Task: estimate the r2SCAN result for BaHSi2B2O8F (Cm).
Answer: hole self-trapping energy 0.63 eV and energy of the self-trapped hole level above the valence band maximum 2.20 eV

Q: What does r2SCAN give for InAs3O9 (Cc)?
A: The hole self-trapping energy is 0.92 eV and the energy of the self-trapped hole level above the valence band maximum is 2.21 eV.

Q: What does r2SCAN+rVV10 give for Ge3Sb2O9 (P63/m)?
A: The hole self-trapping energy is 0.10 eV and the energy of the self-trapped hole level above the valence band maximum is 0.78 eV.

Q: What does r2SCAN give for Li16Zn8Ge8O33 (P1)?
A: The hole self-trapping energy is 1.14 eV and the energy of the self-trapped hole level above the valence band maximum is 2.43 eV.